DFT results

compound & space group & case & measured & method & theoretical band gap [eV] \\
\hline
aluminium diboride (11-20) surface & P6/mmm & 7.5-Å-thick slab & - & PBE & 0.0 \\
trilithium antimonide (11-20) surface & P6$_3$/mmc & 6.8-Å-thick slab & Li3Sb (hexagonal, P63/mmc): band gap = 1.0 eV (n-type photocathode) & HSE06@PBE & 1.4 \\